Q: What does r2SCAN+rVV10 give for orthorhombic GaCl2F in Pnna?
A: The effective electron mass in the b direction is 0.51 m₀, the electron effective mass me* along the a direction is 0.56 m₀ and the electron effective mass along the c axis is 0.69 m₀.

Q: What does r2SCAN+U give for Ba2CuPtO6 in P-3m1?
A: The magnetic moment per atom is 0.2 μB per atom.